Q: What does r²SCAN give for the Sn$_7$MnBa$_{24}$O$_{40}$(101) surface (I$\bar{4}$, #82)?
A: The surface energy per unit area is 0.77 J/m².

Q: What does r²SCAN give for the (01-13) surface of Ba3O2Br (P-3m1)?
A: The surface energy per unit area is 0.30 J/m².

Task: estimate the r²SCAN result for the Ni$_4$MgCa(100) surface (F$\bar{4}$3m, #216).
Answer: surface energy per unit area 1.55 J/m²

Q: What does r2SCAN+U give for the (110) surface of KMnPO4·H2O (Pmn21)?
A: The surface energy per unit area is 0.45 J/m².

Task: estimate the r²SCAN result for the Zn$_4$Pt$_2$Na(101) surface (P4$_2$/mnm, #136).
Answer: surface energy per unit area 0.94 J/m²

Q: What does r²SCAN give for the InNi$_4$(231) surface (I4/m, #87)?
A: The surface energy per unit area is 1.69 J/m².

Q: What does r²SCAN give for the In$_2$Sr$_3$O$_6$(101) surface (I4/mmm, #139)?
A: The surface energy per unit area is 0.77 J/m².

Task: estimate the r2SCAN+rVV10 result for the Pb$_2$Rb$_2$Te$_3$(010) surface (Pnma, #62).
Answer: surface energy per unit area 0.30 J/m²

Task: estimate the r²SCAN result for the Zn$_2$GeSe$_4$(101) surface (I$\bar{4}$2m, #121).
Answer: surface energy per unit area 0.32 J/m²

Q: What does r²SCAN give for the FeMn(012) surface (Pmma, #51) (remark: perhaps lowered by a distortion)?
A: The surface energy per unit area is 1.75 J/m².

Task: estimate the r²SCAN result for the η-Cu$_2$Ti$_4$O(100) surface.
Answer: surface energy per unit area 2.20 J/m²

Task: estimate the r2SCAN+rVV10 result for the SnHgNa$_2$Te$_4$(021) surface (I$\bar{4}$, #82).
Answer: surface energy per unit area 0.32 J/m²

Task: estimate the r²SCAN result for the (100) face of MgB$_2$O$_4$ (magnesium metaborate) (P2$_1$/c, #14).
Answer: surface energy per unit area 1.03 J/m²

Task: estimate the r²SCAN result for the (170) surface of LaPdCd2 (Cmcm).
Answer: surface energy per unit area 1.06 J/m²

Q: What does r²SCAN give for the NbSi(211) surface (Pnma, #62)?
A: The surface energy per unit area is 1.59 J/m².

Q: What does r²SCAN give for the Ta$_8$B$_{11}$(107) surface (Imm2, #44)?
A: The surface energy per unit area is 3.10 J/m².

Task: estimate the r²SCAN result for the (103) surface of SrNi2Ge2 (I4/mmm) (no spin).
Answer: surface energy per unit area 0.90 J/m²

Q: What does r²SCAN give for the Ta$_4$SrNa$_3$O$_{12}$(001) surface (Amm2, #38)?
A: The surface energy per unit area is 1.22 J/m².

Task: estimate the r²SCAN result for the MoScSi(101) surface (Pnma, #62).
Answer: surface energy per unit area 1.94 J/m²

Task: estimate the r2SCAN+rVV10 result for the RuTa$_8$(10$\bar{1}$0) surface (R$\bar{3}$, #148).
Answer: surface energy per unit area 2.97 J/m²

Q: What does r²SCAN give for the (210) surface of B20 PtAl (P213)?
A: The surface energy per unit area is 1.85 J/m².

Task: estimate the r²SCAN result for the B2 RuZr(211) surface.
Answer: surface energy per unit area 2.41 J/m²

Q: What does r²SCAN give for the Ni$_2$CaGe$_2$(001) surface (I4/mmm, #139) (NSP calculation)?
A: The surface energy per unit area is 1.19 J/m².

Q: What does r²SCAN give for the (111) surface of La3Ni3Si7 (Amm2) (no spin)?
A: The surface energy per unit area is 1.34 J/m².